Calculated properties

| compound | symmetry | case | functional | remark | result |
|---|---|---|---|---|---|
| InGaAlN$_3$ (indium gallium aluminum nitride) | P3m1, No. 156 | -3% biaxial strain in the (11-20) plane | PBEsol | - | lowest ω$_{opt}$(Γ) (< 0 if imaginary) 87.98 cm-1; mean phonon thermal conductivity κ$_{ph}$ at a temperature of 300 K 65.67 W m-1 K-1; basal-plane (⊥ c) lattice thermal conductivity at T = 300 K 79.41 W m-1 K-1; c-axis phonon thermal conductivity κ$_{ph}$ at T = 300 K 38.19 W m-1 K-1; mean κ$_{lat}$ of the monoisotopic crystal at T = 300 K 67.47 W m-1 K-1 |
| TiNbCo$_2$NiAl | C2/m, No. 12 | - | PBEsol | - | ΔE$_f$ -0.35 eV per atom |
| Sr2MoH2 | Fmmm | - | r²SCAN | - | magnetic moment 0.89 μB/atom |
| LaAgCdP$_2$ (lanthanum silver cadmium phosphide) | P3m1, No. 156 | - | PBEsol | doubtful | ⟨ε$_∞$⟩ 16.41; static refractive index n(0) averaged over directions 4.051 |